DFT results

Cd3Hg3S4Te2 [P3m1] | SOGGA | formation energy: -0.3 eV atom⁻¹
MnAu7 [I4/mmm] | DFT (r2SCAN) | formation energy: -0.1 eV atom⁻¹